Computed values

With PBE+SOC, we obtain for ScGe in Cmcm a calculated electronic band gap of 0.00 eV. Calculations on GeZnO2 in P4/nmm (on the lattice of SnZnO2) with rev-vdW-DF2 yield a calculated electronic band gap of 0.00 eV. With PBE, we obtain for RuNiSi$_{4}$ in R-3m, no. 166 (at p = 3 GPa) a calculated electronic band gap of 0.00 eV. Calculations on K$_{2}$TaNbO$_{6}$ in P4/mmm, no. 123 with GW (G₀W₀@PBE) yield a calculated electronic band gap of 2.69 eV. When KTa0.5Nb0.5O3 (alloy) is measured, the band gap is 3.6 eV.